DFT results

Formula	System	Theory	Shortest Ga-As bond distance [Å]	d_max(Ga–As) [Å]	Ga–As bond length to the adsorbate [Å]
GaAs(110) (clean surface)	surface Ga atom (bonded to 3 As, and to As of the adsorbate; 0.5 Å below the adsorbate-free surface's top heavy atom) beside intact adsorbed AsH3, areal coverage of 0.74 per square nanometer	r2SCAN+rVV10	2.43	2.45	2.63